Relaxed structures from a DFT study of the aqueous cleavage of the Sc-O bond of Sc(OH)F(H2O)-OSc(OH)2(H2O) (a cluster model of Sc2O3) by HCl; 3 further explicit waters, its parts already together

They can include metastable forms and fragments. Learned potentials proposed many of the starting structures.

An intermediate (1 Cl, 1 F, 14 H, 9 O and 2 Sc atoms, singlet), relaxed in B3LYP-D4 in a continuum of water:
27
pbc="F F F"
O -2.923 1.016 0.464
Sc -0.96 1.027 0.552
O 1.156 1.678 0.595
O -0.593 -0.263 2.068
O -0.477 -0.383 -0.909
Sc 1.198 -1.636 -1.143
O 2.435 -0.091 -0.703
O -1.101 2.837 1.916
F 1.167 -1.528 -3.086
Cl 3.075 -3.318 -0.966
O -0.275 -3.367 -1.46
O -1.001 2.614 -1.113
O 0.756 -2.149 0.977
H -0.428 -3.955 -0.704
H 1.748 1.01 0.076
H 1.393 2.566 0.29
H 0.226 -1.434 1.484
H 3.34 -0.257 -0.404
H -1.88 2.896 2.492
H -0.131 -3.951 -2.221
H 1.5 -2.41 1.539
H -3.539 1.729 0.25
H -0.339 3.043 2.481
H -1.767 2.594 -1.708
H -0.223 2.664 -1.692
H -1.316 -0.589 2.623
H -1.039 -0.344 -1.697

An intermediate (1 Cl, 1 F, 14 H, 9 O and 2 Sc atoms, singlet), relaxed in B3LYP-D4 in a continuum of water:
27
pbc="F F F"
O -2.42 1.802 1.998
Sc -1.257 0.879 0.71
O 0.436 1.986 0.739
O -0.693 -0.692 1.84
O -0.037 -0.127 -1.091
Sc 2.142 -1.196 -0.9
O 1.21 -2.086 0.891
O 3.857 -2.069 -0.562
F 2.553 -0.058 -2.419
Cl 0.948 -2.973 -2.227
O -2.874 -0.466 -0.158
O -2.012 2.144 -1.029
O 2.471 0.492 0.446
H 0.072 0.545 -1.787
H 0.542 2.712 1.369
H 0.424 -1.561 1.307
H -1.311 -1.186 2.395
H 0.907 -3.001 0.794
H 4.646 -1.96 -1.112
H -3.303 -0.246 -1
H 2.817 0.269 1.323
H -2.861 2.647 1.834
H -2.67 -1.414 -0.208
H -1.714 3.068 -1.033
H -2.964 2.176 -1.216
H 1.676 1.133 0.6
H -0.585 -0.82 -1.503
